Simulation summary

ScIn2AlO6 in #187 by r2SCAN+rVV10 → CBM effective mass 0.30 m_0
W2Mo2SSe7 in Cm, +0.75% biaxial strain in the (100) plane by GFN1-xTB (tight binding) → CBM effective mass 1.04 m_0
AlN in #216, +2% (111) biaxial strain by PW91 → CBM effective mass 0.38 m_0
ordered Cs0.5Na0.5F in #166 by PBE+D3(BJ) → CBM effective mass 0.43 m_0
CdZnTe2 in P3m1, -3% uniaxial strain along [11-20], other dimensions held by rev-vdW-DF2 → CBM effective mass 0.06 m_0
Mg3ZnGe2Si2N8 in #1 by mBJ → CBM effective mass 0.35 m_0
Ge2N2O in #36, -0.5% (001) biaxial strain by PBEsol → CBM effective mass 0.32 m_0
BaCaTi2O6 in #123 by WC → CBM effective mass 0.55 m_0
InAsO4 in #152, +0.8% (0001) biaxial strain by PBEsol → CBM effective mass 0.38 m_0
ordered Si0.5Ge2.5N4 in #6, +1.5% biaxial strain in (010), no Poisson relaxation by r2SCAN → CBM effective mass 0.27 m_0
TiSiO4 in P2/c, at 8 GPa by MS2 (remark: doubtful) → CBM effective mass 2.31 m_0
BaSrZr2O6 in #44 by PBEsol → CBM effective mass 0.65 m_0
Ga3Al2N5 in I-4m2, +1.5% uniaxial strain along [001], other dimensions held by PBE → CBM effective mass 0.20 m_0
chalcopyrite MgSiP2 by PBE → CBM effective mass 0.36 m_0
Sc3B5N8 in #5 by BLYP → CBM effective mass 1.06 m_0
Mg2GeZnO4 in #99 by PBE → CBM effective mass 0.42 m_0